1. ZnCu3O4 (space group Pm-3m): LDA+U (remark: doubtful: it includes the strain energy of another functional's geometry) enthalpy of mixing ΔH_mix from the Fm-3m end members ZnO and CuO -0.991 meV atom⁻¹
2. ZnCuO2 (space group P4/mmm): LDA+U (remark: doubtful: it includes the strain energy of another functional's geometry) enthalpy of mixing ΔH_mix from the Fm-3m end members ZnO and CuO -1.601 meV atom⁻¹